Simulation summary

When B bound to the Mo vacancy in trimolybdenum silicide (Mo3Si) (space group #223) (2 Si and 6 Mo around the boron atom) is calculated with r²SCAN, the shortest B-Si distance is 2.27 Å, the shortest B-Mo distance is 2.30 Å and the distance of B from the nearest ideal Mo site (a vacated one) is 0.88 Å.